{"formula": "interstitial H in amorphous In-W-Zn oxide (In:W:Zn = 3:1:2)", "case": "155-atom sample no. 3", "xc": "HISS", "remark": "a learned potential made the glass; the activation energy is too high, to judge by measurements on In-Ga-Zn oxides", "migration energy for long-range transport measured from the global-minimum site, charge state +1 [eV]": 1.37}
{"formula": "interstitial H in amorphous In-Ga-Zn oxide (In:Ga:Zn = 3:1:1)", "case": "168-atom sample no. 2", "xc": "r2SCAN", "remark": "a learned potential made the glass; the activation energy is too high, to judge by measurements", "migration energy for long-range transport measured from the global-minimum site, charge state +1 [eV]": 1.27}